Simulation summary

* orthorhombic RhSi (rhodium monosilicide) (space group Pnma), Ar hopping between interstitial positions, Ar on a Si site with the Si atom pushed out at rest, highest saddle for 3D diffusion, Ar coordinated by 3 Rh and 3 Si, host Rh and Si displaced from lattice sites: DFT-r2SCAN net Bader charge of argon -0.12 e, Ar Bader volume 14.4 Å^3
* one additional Ar atom incorporated in an amorphous Ta₄N₅ matrix, in one cell, at the highest saddle of the easiest endless path, with nearby atoms Ta 2.41, N 2.42, N 2.46, N 2.46, Ta 2.47, N 2.49, N 2.60, N 2.65, Ta 2.79, Ta 2.85, Ta 2.88, Ta 3.06 Å away: DFT-r2SCAN (remark: a learned potential made the glass) QTAIM charge on Ar -0.16 e, estimated argon partial volume v_Ar 13.7 Å^3, maximum host-atom displacement d_max (found for nitrogen) 0.86 Å
* tetragonal TiAlN₂ (space group I4₁/amd), Ar hopping between interstitial positions, Ar on a N site with the N atom pushed out at rest, highest saddle for 3D diffusion, Ar coordinated by 2 Al, 4 N and 2 Ti, host N displaced from lattice sites: DFT-r2SCAN net Bader charge of argon -0.34 e, Ar Bader volume 12.7 Å^3
* trigonal Ni₂Al₃ (space group P3̄m1), Arᵢ defect, most stable interstitial site, Ar with 4 Al + 1 Ni neighbours, Al/Ni host atoms relaxed away from ideal sites: DFT-r2SCAN net Bader charge of argon -0.35 e, Ar Bader volume 17.7 Å^3